Calculated properties

beta-Si3N4 (P63/m), Mg on Si's site next to interstitial O, in its lowest form at each charge / HSE06 hybrid DFT (remark: not checked against measurements) / ε(−2/−1) − E_v 1.69 eV / d(E_T − E_V)/dp, -1/-2 level -7 meV/GPa / pressure coefficient of the depth of the (-1/-2) charge transition level below the conduction band edge 21 meV/GPa
exchange reaction SiH(CH₃)₃(g) + BH₃(g) → SiH₂(CH₃)₂(g) + BH₂CH₃(g) / transition-state theory with Eckart tunneling on PBE0-D3(BJ)//ωB97X-D3(BJ) (remark: not checked against measurements) / log10 k_HPL at 100 °C (k in cm³/molecule/s) -18.3 / log10 k_HPL at 200 °C (k in cm³/molecule/s) -17.4 / log10 k_HPL at 300 °C (k in cm³/molecule/s) -16.7 / log10 k_HPL at 400 °C (k in cm³/molecule/s) -16.2
alpha-Al₂O₃, Cl substitutional on O paired with H in an interstitial position, charge +2, C1 symmetry, local vibrational mode: the highest of 3, mainly a stretch of O-H / HSE06 at r2SCAN's lattice (remark: rough, as the stretch pulls hard on its neighbours) / harmonic vibrational frequency 3389 cm⁻¹
Pt(MeCp)Me3 adsorbed on bare θ-TaN(0001), ending in Ta, 1.12 intact molecules per nm² / vdW-DF2 (remark: partly dissociated, with a bond stretched by over 18%; the surface is metastable, as it has a lower form; at best metastable, as a reacted form is lower in r2SCAN+rVV10) / shortest C-Ta bond length between adsorbate and surface 2.16 Å
gaseous W(CO)4(NH3)⁻, doublet, anion of: amminetetracarbonyltungsten / ωB97X-D3(BJ) / Hirshfeld charge q(W) -0.07 e / least positive net Hirshfeld charge on one coordinated CO -0.31 e / highest Hirshfeld charge on any carbonyl ligand -0.27 e / q_Hirshfeld(NH3) 0.23 e / Hirshfeld spin population ρ_spin(W) 0.40 / min. Hirshfeld spin pop., single carbonyl ligand -0.05
removal of one fluorine atom from an isolated GeF₂(NH₂)₂ molecule to leave GeF(NH₂)₂ / B2GP-PLYP-D3(BJ)//ωB97X-D3(BJ) (remark: not checked against measurements) / 0 K bond dissociation energy 5.57 eV
bare molybdenum(110), reaction MoO2Cl2 → MoO2Cl2* (between the inhibitors) at a full inhibitor layer of ethanethiol (bound by EtSH → C2H5S* + ½ H2; 5.9 per nm²), less one molecule per cell,, A = 1.54 nm², P = 10 Pa / transition-state theory on rev-vdW-DF2//r2SCAN+rVV10 (remark: not checked against measurements; from a constrained structure, not a true saddle; the adsorbed precursor is ionized, so this holds only at about one per cell; the top may be a constrained point on the way into the layer; with estimated vibrations) / log10 k_fwd (k_fwd in s⁻¹, adsorbed reactant) at 400 °C 11.2
α-cristobalite SiO2(101) with 4.9 single silanols per nm², etch step (*O)3SiBr + HCl(g) → (*O)2SiBrCl + *OH (HCl breaking the Si-O back bond), 1.63 nm² cell / HSE06-D3(BJ)//r2SCAN+rVV10 with a CCSD(T) cluster correction (remark: not checked against measurements) / binding energy of the reactant to the surface (negative if bound) -0.34 eV / ΔE (separated reactants → product) 1.05 eV